According to HSE06 (CP2K, on relaxed structures, arrangements: 3, test path: True), the B hop (q = +1) along Si³⁺-O-Si³⁺ bridge 21 in model E of the SiO2/Si(110) interface (∠Si-O-Si = 139°) has a migration barrier of 1.23 eV.